First-principles data

We ran GGA-PBEsol on GeSi9 (space group I-4) and found that its B0 is 91 GPa.

We ran GGA-PBEsol on Au₂O₃I (space group R3̄m, No. 166) and found that its theoretical density is 9.291 g/cm3, its mean NN distance is 2.201 angstrom, its unit-cell parameter a is 6.719 angstrom, its unit-cell parameter c is 15.60 angstrom and its ⟨d⟩ from the I site to its 6 NNs is 3.021 angstrom.